DFT results

compound; space group; experiment; method; remark; formation energy [eV/atom]
LiTaO3; C2/c; LiTaO3 (hexagonal, R3c): formation enthalpy -1419.2 kJ/mol (298 K); r2SCAN; doubtful: it includes the strain energy of another functional's geometry; -2.86
Ca2CuO3; Immm; -; PBE; -; -2.17
MoNi; P4/mmm; -; SCAN; doubtful: it includes the strain energy of another functional's geometry; 0.05
HfAl2MgO6; R32; -; LDA; doubtful: it includes the strain energy of another functional's geometry; -3.40
Hg2SeTe; R-3m; -; PW91; doubtful: it includes the strain energy of another functional's geometry; -0.03
Hf2SrPbO6; P4mm; -; PBEsol; -; -2.97
NbTaC2; P-6m2; -; PET-OMat-S (machine-learned potential); -; -0.41
Al2GaSc3N6; Amm2; -; LDA; doubtful: it includes the strain energy of another functional's geometry; -1.69
Al3PtRu4Ti2; R3m; -; PET-OMat-S (machine-learned potential); -; -0.85
Re2SSe3; P-3m1; -; SevenNet-l3i5 (machine-learned potential); doubtful: it includes the strain energy of another functional's geometry; -0.11
Tl2BrI; P4/mmm; -; PET-MAD-S 1.6 (machine-learned potential); -; -0.98
NiCo2Fe; P4mm; -; revTPSS; doubtful: it includes the strain energy of another functional's geometry; 0.00
AlIn4Sb5; R3m; -; PET-MAD-S 1.6+D3(BJ) (machine-learned potential); -; -0.20
Li2HSeCl; Imma; -; PBEsol; -; -1.07
Sn2Cu3Ag3; Pm; -; LDA; -; 0.06
CuInH2O2; P-4m2; -; MACE-MPA-0 (machine-learned potential); -; -0.63
Al2Ti4CO; P-3m1; -; MACE-MPA-0 (machine-learned potential); -; -1.11
TaNb5N6; C2/m; -; LDA; -; -1.43
GaInMg; I-4m2; -; PET-MAD-S 1.6 (machine-learned potential); -; 0.08
In2SiS; R3m; -; PBEsol; doubtful: it includes the strain energy of another functional's geometry; -0.07
SiHfCN; Cm; -; r2SCAN; doubtful; -0.61
La2AsO2; I4/mmm; -; SevenNet-l3i5 (machine-learned potential); -; -2.71
ZrSi3O8; P3m1; -; PBEsol; -; -2.88
Ga4PNSb2; I-4; -; LDA; -; -0.21
VSi; Cmmm; -; PBE; -; -0.31
ZnMgO2; C2/m; -; MACE-MPA-0 (machine-learned potential); -; -2.14
InAgOS; P3m1; -; PBE; -; -0.51
TlGa3AlN5; R3m; -; WC; doubtful: it includes the strain energy of another functional's geometry; -0.38
MnMoS3; P21/m; -; MACE-MPA-0 (machine-learned potential); not the ground state; -0.64
LiI; Fm-3m; formation enthalpy -271.26 kJ/mol (298 K); PET-MAD-S 1.6 (machine-learned potential); -; -1.51
NiPtSi; P63/mmc; -; revPBE; -; -0.45
SiC; P-6m2; SiC (phase not stated): formation enthalpy -65.3 kJ/mol, or -0.338 eV/atom (298 K); r2SCAN; doubtful: it includes the strain energy of another functional's geometry; 1.12